Calculated properties

[GGA-PBEsol] intergranular diffusion of S along the Σ5 (310)[001] symmetrical tilt boundary in fcc Ag (remark: the same calculation in r2SCAN missed its lab check; may depend on the cell's width): S interstitial(cy) migration barrier along [1-30] = 0.90 eV
[GGA-PBEsol] S diffusion along the coincidence interface of Cu(111) with β-Si3N4(0001), coincidence-site match of 9:1 surface cells, θ = 0°, Si3N4 strain -0.3%, -0.3% (remark: the same calculation in r2SCAN missed its lab check; an idealized interface; may depend on the cell's width): S interstitial(cy) migration barrier along [-101] = 1.11 eV, S interstitial(cy) migration barrier along [1-21] = 1.11 eV